Calculated properties

Calculations on a (201) slab of orthorhombic Hf2Pd3P3 (space group Pnma) with PBEsol yield a surface energy γ of 1.5 J/m2.

With HSE06, we obtain for rhombohedral Cd4Se3S (space group R3m) (temperature: 300) a largest principal value of the lattice thermal conductivity tensor at 300 K (HSE06, phonon BTE) of 8.26 W/m-K, a directionally averaged lattice thermal conductivity κ_L of the isotopically pure crystal at 300 K from the HSE06 phonon BTE of 8.34 W/m-K, a relative contribution of four-phonon processes to the scattering of heat-carrying modes at 300 K, from the Boltzmann transport equation with HSE06 of 33.9 %, a thermal-conductivity-weighted median phonon mean free path at 300 K from HSE06 BTE calculations of 226.0 nm, an aa component of the lattice thermal conductivity tensor at 300 K (phonon Boltzmann equation, DFT-HSE06) of 8.14 W/m-K and a BTE-calculated LTC along the b axis at 300 K using HSE06 of 8.14 W/m-K.

With r2SCAN, we obtain for olivine iron silicon sulfide a phonon mean free path at which the normalized cumulative κ_L reaches 0.5 (BTE with r2SCAN, T = 300 K) of 32.0 nm, a four-phonon scattering fraction for heat-carrying modes at 300 K from the Boltzmann transport equation with r2SCAN of 5.2 % and a bulk-normalised phonon thermal conductivity κ_ph/κ_ph,bulk at grain size d = 50 nm and T = 300 K (r2SCAN) of 59.1 %.

Calculations on monoclinic BaB2S4 (space group Cc) with HSE06 yield a theoretical smallest valence-to-conduction band separation at the same k-point of 3.78 eV and a theoretical SOC-corrected band gap of 3.68 eV.